DFT results

the step AlCl(ad) + H(ad) → HCl(ad) + Al(ad) on the Rh (100) facet was studied in harmonic transition-state theory on optB88-vdW//rev-vdW-DF2 (remark: the same calculation in rev-vdW-DF2 missed its lab check on barriers; freeing the products takes more than this barrier; only an estimate, as no saddle converged; a reactant or product has no intact minimum), where its log10 of the forward rate constant in s⁻¹ (200 °C, per site at unit coverages) equals -6.7, its log10 of the forward rate constant in s⁻¹ (300 °C, per site at unit coverages) equals -3.3 and its log10 of the forward rate constant in s⁻¹ (400 °C, per site at unit coverages) equals -0.8.